Simulation summary

* Ru2BaO6 in P-31m, (10-11) slab, 2 O termination above Ru: DFT (r2SCAN) γ_surf 0.8 J/m2
* Sc3ZrSb4 in Cmmm, (201) surface, ending in Sc3ZrSb4 over Sc3ZrSb4: r2SCAN+rVV10 γ_surf 0.7 J/m2